Computed values

When Cu3In2AlO6 in C2/m (+1.5% strain applied along the [001] axis) is calculated with DFT-PBE, the distance from In to its farthest first-shell neighbor is 2.217 Å and the average Poisson strain is -0.625 %.

We ran DFT-PBE on YIn2Ga9N12 in P1 (+1.5% biaxial strain parallel to (010)) and found that its distance from In to its farthest first-shell neighbor is 2.208 Å and its strain perpendicular to the (010) plane is -1.082 %.

When In3GaP4 in Cm (+1% uniaxial strain along [001]) is calculated with DFT (r2SCAN), the distance from In to its farthest first-shell neighbor is 2.590 Å and the average Poisson strain is -0.248 %.

We ran DFT-PBEsol on In3P2As in Cc (-0.5% strain applied along the [001] axis) and found that its distance from In to its farthest first-shell neighbor is 2.626 Å and its average Poisson strain is 0.142 %.